Calculated properties

crystal  functional  remark  shortest I-Cu distance (adsorbate I, surface Cu) [Å]  shortest Si-Cu distance (adsorbate Si, surface Cu) [Å]  largest I-Si bond length inside the adsorbate [Å]  d(Si–H) in the adsorbate [Å]
SiH2I2 on Cu(111)  rev-vdW-DF2  an adsorbate has partly split; some starts fell apart, so it may be short-lived  2.68  2.39  3.07  1.50